DFT results

When GeTe2Y3 [I4/mmm, tetragonal] is calculated with r2SCAN meta-GGA, the shear modulus is 38 GPa and the Young modulus is 94 GPa.

We ran r2SCAN meta-GGA on Sr3IrO6 [R-3c] and found that its shear modulus is 47 GPa and its Young modulus is 121 GPa.

We ran r2SCAN meta-GGA on AlF3 [Pm-3m] and found that its shear modulus is 84.4 GPa and its Young modulus is 210 GPa.

We ran r2SCAN meta-GGA on AsB3Ca9O9Sb2 [P63/mcm, hexagonal] and found that its shear modulus is 46 GPa and its Young modulus is 113 GPa.

We ran r2SCAN meta-GGA on Ba4Cu3Te3 [P-3m1, trigonal] and found that its shear modulus is 16 GPa and its Young modulus is 43 GPa.

When Ge4Nb5 [P63/mcm, hexagonal] is calculated with r2SCAN meta-GGA, the shear modulus is 81 GPa and the Young modulus is 211 GPa.

We ran r2SCAN meta-GGA on Cs3GdO6Sc2 [C2/m, monoclinic] and found that its shear modulus is 52 GPa and its Young modulus is 131 GPa.

We ran r2SCAN meta-GGA on Ni4YZn [P6222, hexagonal] and found that its shear modulus is 68 GPa and its Young modulus is 178 GPa.

We ran r2SCAN+U on Li2NiHfO4 [P4122] and found that its shear modulus is 80 GPa and its Young modulus is 198 GPa.

When Pd4Pt2Au3Bi [I4/mmm] is calculated with r2SCAN+rVV10, the shear modulus is 46 GPa and the Young modulus is 127 GPa.

When AlF6KNaTl [F-43m, cubic] is calculated with r2SCAN meta-GGA, the shear modulus is 27 GPa and the Young modulus is 70 GPa.

We ran r2SCAN meta-GGA on Li17N17Zr9 [Cm, monoclinic] and found that its shear modulus is 108 GPa and its Young modulus is 254 GPa.

We ran r2SCAN meta-GGA on NaPd6Ta [P4/mmm, tetragonal] and found that its shear modulus is 64 GPa and its Young modulus is 167 GPa.

We ran r2SCAN meta-GGA on Al3VN4 [P63/mmc] and found that its shear modulus is 254 GPa and its Young modulus is 591 GPa.

When Gd2O7Pd2 [Imma, orthorhombic] is calculated with r2SCAN meta-GGA, the shear modulus is 91 GPa and the Young modulus is 237 GPa.

When PtSnTe [Pca21, orthorhombic] is calculated with r2SCAN meta-GGA, the shear modulus is 60 GPa and the Young modulus is 152 GPa.

When Al3O7Ta [P-1, triclinic] is calculated with r2SCAN meta-GGA, the shear modulus is 123 GPa and the Young modulus is 313 GPa.

We ran r2SCAN meta-GGA on BaF6Si [R-3m, rhombohedral] and found that its shear modulus is 29 GPa and its Young modulus is 75 GPa.

We ran r2SCAN meta-GGA on C3Ta2Zr2 [R-3m, rhombohedral] and found that its shear modulus is 170 GPa and its Young modulus is 413 GPa.

We ran r2SCAN meta-GGA on GeMo2O6 [Pbcn, orthorhombic] and found that its shear modulus is 132 GPa and its Young modulus is 337 GPa.

When Au2C3Zr4 [P4/mmm, tetragonal] is calculated with r2SCAN meta-GGA, the shear modulus is 97 GPa and the Young modulus is 245 GPa.

When Pt9Sb2Tm [P-3m1, trigonal] is calculated with r2SCAN meta-GGA, the shear modulus is 39 GPa and the Young modulus is 109 GPa.

We ran r2SCAN+rVV10 on HfS4Tl4 [P-1, triclinic] and found that its shear modulus is 16 GPa and its Young modulus is 41 GPa.

We ran r2SCAN meta-GGA on B3BeLaRe [Pbam, orthorhombic] and found that its shear modulus is 152 GPa and its Young modulus is 356 GPa.

When Ca6CrFeN6 [P-6, hexagonal] is calculated with r2SCAN meta-GGA, the shear modulus is 51 GPa and the Young modulus is 126 GPa.

When Cr3O20Sb3Sn4 [Cmm2, orthorhombic] is calculated with r2SCAN meta-GGA, the shear modulus is 109 GPa and the Young modulus is 280 GPa.

When Cu3HILa4Si3 [P3m1, trigonal] is calculated with r2SCAN meta-GGA, the shear modulus is 41 GPa and the Young modulus is 103 GPa.

When AuBGe31Ni26Pt5 [Pm, monoclinic] is calculated with r2SCAN meta-GGA, the shear modulus is 67 GPa and the Young modulus is 176 GPa.

We ran r2SCAN meta-GGA on S3ScSeSiTl [P21, monoclinic] and found that its shear modulus is 16 GPa and its Young modulus is 41 GPa.

When Be4MgSe4Te [Cc, monoclinic] is calculated with r2SCAN+rVV10, the shear modulus is 39 GPa and the Young modulus is 100 GPa.

When Tm2GaSiSe4 [P-3m1] is calculated with r2SCAN meta-GGA, the shear modulus is 14 GPa and the Young modulus is 35 GPa.

We ran r2SCAN+rVV10 on Ca3GeTe4 [R3m, rhombohedral] and found that its shear modulus is 23 GPa and its Young modulus is 57 GPa.